According to rev-vdW-DF2//r²SCAN+rVV10, the reaction O-H* + Ta(NMe2)5 → O-Ta(NMe2)4* + HNMe2 (first ligand exchange) on monoclinic HfO2(-111) with a hydroxylated surface: terminal OH 2.3 nm⁻², bridging OH 2.3 nm⁻², H2O 2.3 nm⁻² (1.31 nm² slab cell) (remark: r2SCAN+rVV10 missed its lab check on barriers; the path ends above the lowest product, and the step's own rise may be far lower) has an overall barrier (largest rise from any state to a later one, desorption included) of 0.55 eV.

At the r²SCAN + transition-state theory with a kT/h prefactor level, a dangling bond on a Ga atom back-bonded to two As and one O, near the interface between Al2O3 and In0.5Ga0.5As(001) terminated by cations (0.5 Å into the In0.5Ga0.5As from interface 1, the upper cation-terminated (001) face of In0.5Ga0.5As against Al2O3, total charge 0, reaction: Ga-H + HF → Ga-F + H2) (remark: one path at one site in one model; not checked against measurements) shows a log10 of the zero-point-corrected forward rate per second (at 125 °C) of 9.1, a log10 of the zero-point-corrected forward rate per second (at 400 °C) of 10.9, a log10 of the zero-point-corrected reverse rate per second (at 125 °C) of 0.1 and a log10 of the zero-point-corrected reverse rate per second (at 400 °C) of 5.5.

According to HSE06 on r²SCAN geometries, a Ga atom (bonded to 5 O; to 4 O without the defect; 2.73 Å from the defect) at interstitial H (charge -1; as a hydroxyl; nearest metals Zn at 2.7 Å, Ga at 2.7 Å, Ga at 2.9 Å, In at 2.9 Å and Ga at 3.2 Å) in amorphous mixed oxide of indium, gallium and zinc in the atomic proportions 1:3:2 (remark: such values missed their lab check; a learned potential made the glass; metals trap two of the electrons, and in HSE06 such forms are almost never as stable as charge +1) has a quadrupole coupling C_Q of ⁷¹Ga of -9.2 MHz.

According to hybrid DFT (HSE06), the vacancy-Ag pair (V_{Zn}–Ag_{Zn}) in wurtzite ZnO (most favourable atomic arrangement for each defect charge) (remark: not checked against measurements) has a relaxation volume (charge 0) of 4.5 Å³, a slope of the formation energy with tensile biaxial strain in the (001) plane (charge 0) of -59 meV/%, a slope of the formation energy with tensile strain under uniaxial stress along [100] (charge 0, minimum over orientations) of -41 meV/% and a slope of the formation energy with tensile strain under uniaxial stress along [100] (charge 0, maximum over orientations) of -4 meV/%.

At the binary-encounter-Bethe (BEB) theory on G0W0 levels//ωB97X-D3(BJ) level, gaseous Mn(CO)3 (name: tricarbonylmanganese) (remark: not checked against measurements) shows a total electron-impact ionization cross section at 50 eV of 12.2 Å², a total electron-impact ionization cross section at 70 eV of 13.5 Å², a total electron-impact ionization cross section at 100 eV of 13.8 Å², a total electron-impact ionization cross section at 200 eV of 12.0 Å², a total electron-impact ionization cross section at 500 eV of 7.68 Å² and a total electron-impact ionization cross section at 1000 eV of 4.82 Å².

According to harmonic transition-state theory on optB88-vdW//rev-vdW-DF2, the reaction AlH(CH3)* → AlH* + CH3* on Al/Cu-terminated η2-CuAl(001) (axes b < c < a) (remark: the same calculation in rev-vdW-DF2 missed its lab check on barriers; the barrier may be too low, as DFT didn't follow the whole path) has a log10 of the forward rate constant in s⁻¹ (200 °C) of 4.6, a log10 of the forward rate constant in s⁻¹ (300 °C) of 5.9, a log10 of the forward rate constant in s⁻¹ (400 °C) of 6.8 and a log10 of the backward rate constant in s⁻¹ (300 °C, per site at unit coverages) of 6.1.

According to HSE06 on r²SCAN geometries, an O atom (neighbours In at 2.09 Å (which has 6 O), In at 2.21 Å (5 O), In at 2.22 Å (6 O), Zn at 2.37 Å (5 O); 2.62 Å from the defect) at an O vacancy with one H 2.2 Å away (charge -1; as H on metal; the missing O was bonded to 2 In and 1 Zn; the metals nearest to the vacant site are In at 1.6 Å, Zn at 1.7 Å, In at 2.4 Å, Ga at 3.3 Å and In at 3.5 Å) in amorphous mixed oxide of indium, gallium and zinc in the atomic proportions 3:1:1 (remark: such values missed their lab check; a learned potential made the glass; it may ionize in a larger cell; metals trap two of the electrons, and in HSE06 such forms are almost never as stable as charge +1; the sign means little, as η is near 1) has a quadrupole coupling C_Q of ¹⁷O of -3.51 MHz and a field-gradient asymmetry η of 0.93.

At the RPBE on rescaled r²SCAN geometries level, a free-standing 0.75 nm thick (101) film of CuAl2 (space group I4/mcm) (12 atomic layers, both faces Al-terminated and cut 0.34 Å above the next Cu layer, with 4.3 N atoms/nm² adsorbed in an ordered layer on the top face, 300 K, current along [010]) (remark: not checked against measurements; partly reconstructed from the ideal cut) shows a ballistic conductance per width (Fermi level shifted by -0.2 eV) of 4.77 G₀/nm, a ballistic conductance per width (Fermi level shifted by -0.1 eV) of 4.39 G₀/nm, a ballistic conductance per width (Fermi level shifted by +0.1 eV) of 4.48 G₀/nm and a ballistic conductance per width (Fermi level shifted by +0.2 eV) of 4.61 G₀/nm.

At the DFT-LDA level, a parallel-oriented bilayer of CdCl2 undergoing interlayer sliding from AbC AbC to AbC BcA order (stacking listed bottom to top, anions in uppercase) (remark: not checked against measurements) shows a lattice constant (fixed at the lone layer's) of 3.747 Å, a sliding barrier (out of AbC BcA stacking) of 12.66 meV per unit cell, a sliding barrier per area (out of AbC BcA stacking) of 1.041 meV/Å², a sliding barrier (out of AbC AbC stacking) of 11.28 meV per unit cell and a peak interlayer shear stress (out of AbC BcA stacking) of 243 MPa.

At the RPBE ΔSCF on r²SCAN+rVV10 geometries level, a surface Ti atom (bonded to 5 N, and to N of the adsorbate; 0.1 Å above the adsorbate-free surface's top heavy atom; one of 4 alike) beside the adsorbed product of the step Hf(NMe2)3* → Hf(NMe2)2* + NMe2* (earlier: Hf(NMe2)4 dissociates at its bond to NMe2) on bare TiN(100) (coverage 0.86 per nm²) (remark: its lab check passed, but had no case like this; the program warned about the relaxation's electronic state; its calibration, in a metal, may not carry over; the product may have lower forms) shows a core-level Ti 2p3/2 binding energy (from the Fermi level, calibrated to one measured line) of 454.84 eV.

According to r²SCAN+rVV10, a top Hf atom (originally bonded to 6 F; already out on the surface, 6.3 Å from its lattice site) carrying 4 tfac (the surface has 4 F fewer; tfac = trifluoroacetylacetonate) on fluorinated (-111) surface of monoclinic HfO2 with 18.3 F atoms per nm² (on a reconstructed surface, cell area 1.31 nm²) (remark: crowded by its periodic images; includes a rearrangement of the surface; the surface has many rebuilt forms, and lower ones may exist; the surface is metastable, as it has a lower form) has a Bader charge of the Hf atom of 2.81 e, a total Bader charge of the ligands of -2.58 e, an outward displacement of the Hf atom of 0.46 Å, a length of the Hf atom's shortest bond to the surface of 2.10 Å and a number of the Hf atom's remaining bonds to the surface of 1.

At the PBEsol on rescaled r²SCAN geometries level, a freestanding 0.57 nm thick membrane with (001) surface orientation, made of TaP (space group I41md) (asymmetric slab of 4 atomic layers, ordered Cl adlayer (9 atoms/nm²) on the Ta-terminated top surface, 300 K, transport along the higher-conductivity in-plane <100> direction) (remark: not checked against measurements; for the clean film: functionals differ widely on its moments) shows a ratio to the clean film's ballistic conductance (along the same crystal direction) of 1.03.